Computed values

Ag$_{6}$InBi in Pmm2; DFT (r2SCAN); quadrupole coupling size (Bi) 111 MHz; highest NQR line (Bi) 18.4 MHz
BaMn$_{2}$Sb$_{2}$ in I4/mmm; r²SCAN+rVV10; quadrupole coupling size (Mn) 12.6 MHz; highest NQR line (Mn) 3.77 MHz; field gradient Vzz (Sb) 0.148 ×10²¹ V/m²; field gradient's asymmetry (Sb) 0.00; quadrupole coupling size (Sb) 1.95 MHz; highest NQR line (Sb) 0.585 MHz